Computed values

Q: What does hybrid DFT (HSE06) give for interstitial Pd in α-GeSe (space group Pnma) (remark: a lower state may be missing; a further charge may be stable; this method missed its lab check)?
A: The lowest stable charge state is 0.00 e.

Q: What does r2SCAN+rVV10 with HSE06 band edges give for interstitial carbon in Al4Sb3As (space group P-43m, #215) (alloy with ordered site occupancies) (remark: a lower state may be missing; a charge may not be stable)?
A: The lowest stable charge state is -2 e.

Task: estimate the r2SCAN with HSE06 band edges result for a cerium atom occupying an aluminum lattice site in normal spinel magnesium aluminum oxide (remark: a charge may not be stable; not checked against measurements).
Answer: lowest stable charge state -1 e

Q: What does DD-RSH-CAM give for a tin atom occupying a phosphorus lattice site in GaAl3P4 (space group P-43m, #215) (alloy with ordered site occupancies) (remark: this method missed its lab check)?
A: The lowest stable charge state is -1 e.

Q: What does hybrid DFT (HSE06) give for W on Pb's site in rock-salt PbSe (space group Fm-3m) (remark: a further charge may be stable; this method missed its lab check)?
A: The lowest stable charge state is 0.00 e.

Task: estimate the hybrid DFT (HSE06) result for a rhodium atom occupying a titanium lattice site in rhombohedral BTO (remark: the carriers may be the host's own; a charge may not be stable; a further charge may be stable).
Answer: lowest stable charge state -3 e

Task: estimate the r2SCAN+rVV10 with HSE06 band edges result for a niobium atom occupying an antimony lattice site in stibnite antimony sulfide (space group Pnma, #62) (Wyckoff position 4c, coordinated by 5 S at an average distance of 2.70 Å) (remark: a charge may not be stable; a further charge may be stable; the carriers may be the host's own).
Answer: lowest stable charge state -4 e

Task: estimate the DD-RSH-CAM result for Na on Sc's site in cubic Sc2O3 (space group Ia-3) (on the 8a site with 6 O neighbours at a mean 2.12 Å) (remark: a further charge may be stable).
Answer: lowest stable charge state -2 e

Q: What does DD-RSH-CAM give for interstitial molybdenum in Al7BN8 (space group Cm, #8) (alloy with ordered site occupancies) (remark: a lower state may be missing; the carriers may be the host's own; a charge may not be stable; a further charge may be stable; this method missed its lab check)?
A: The lowest stable charge state is -3 e.